Calculated properties

Ga$_{5}$Al$_{3}$TeSe$_{7}$ [P3m1, #156], -2.25% (0001) biaxial strain; r2SCAN+D3(BJ); energy relative to the unstrained cell: 10.15 meV/atom; mean in-plane stress, positive in tension: -2.957 GPa
Pt [Fm-3m], +1% biaxial strain in the (110) plane, other dimensions held; GFN1-xTB (tight binding); energy relative to the unstrained cell: 4.352 meV/atom; mean in-plane stress, positive in tension: 3.508 GPa
Cd4SSeTe2 [R3m, No. 160], (0001) plane strained biaxially by -0.5%; DFT (r2SCAN); energy relative to the unstrained cell: 0.383 meV/atom; mean in-plane stress, positive in tension: -0.397 GPa
zinc-blende CdTe [F-43m], +2.25% shear strain between [110] and [001]; bond-order (force field); energy relative to the unstrained cell: 1.064 meV/atom; shear stress: 0.445 GPa
Mg$_{3}$Zn$_{3}$S$_{2}$Se$_{4}$ [Cm, #8], uniaxial strain ∥ [010]: +2%, transverse dimensions constant; MACE-MPA-0 (machine-learned potential); energy relative to the unstrained cell: 2.420 meV/atom; uniaxial stress, positive in tension: 1.571 GPa
RbBrF$_{2}$ [P6$_{3}$/mmc, #194], +2% (0001) biaxial strain, out-of-plane dimension fixed; AM05; energy relative to the unstrained cell: 2.018 meV/atom; mean in-plane stress, positive in tension: 0.527 GPa
NbRhGe [F-43m, #216], uniaxial strain ∥ [110]: +1.5%, transverse dimensions constant; MACE-MPA-0 (machine-learned potential); energy relative to the unstrained cell: 3.594 meV/atom; uniaxial stress, positive in tension: 4.181 GPa
HgGeS [P3m1], -2.4% biaxial strain in the (0001) plane; BEEF-vdW; energy relative to the unstrained cell: 6.306 meV/atom; mean in-plane stress, positive in tension: -1.395 GPa